amorphous Al2O3 with 7.2 OH per 100 Å² of surface, reaction O-H* + MoO2Cl2 → O-MoO2Cl* + HCl at a full inhibitor layer of aniline (bound by aniline + OH* → C6H6N* + H2O; 4.5 per nm²), lateral cell area: 1.11 nm² by rev-vdW-DF2//r²SCAN+rVV10 (remark: not checked against measurements; an unconfirmed saddle; one patch of a glass that a learned potential made; the slab has a lower form) → ΔE‡ relative to the separated reactants 1.67 eV, energy barrier with respect to the adsorbed state 1.93 eV
amorphous SiO2 with 4.1 OH per 100 Å² of surface, reaction [C2H3O2]* + HfCp2Me2 → Me* + [C2H3O2]Hf(C5H5)2Me (HfCp2Me2 = bis(cyclopentadienyl)dimethylhafnium) at a full inhibitor layer of acetic acid (bound by AcOH + OH* → C2H3O2* + H2O; 3.4 per nm²), less one molecule per cell,, lateral cell area: 1.45 nm² by ωB97M-V//r²SCAN+rVV10 (remark: not checked against measurements; from a constrained structure, not a true saddle; one patch of a glass that a learned potential made; the slab has a lower form; the true top may be higher) → ΔE‡ relative to the separated reactants 0.90 eV, energy barrier with respect to the adsorbed state 1.78 eV